{"formula": "Ta-Ru compound Ta6Ru7", "sg": "No. 166", "case": "(10-11)-oriented surface, thickness t = 13.1 Å", "xc": "BEEF-vdW", "density of states within about 0.2 eV of the Fermi level [states/eV per atom]": 0.974}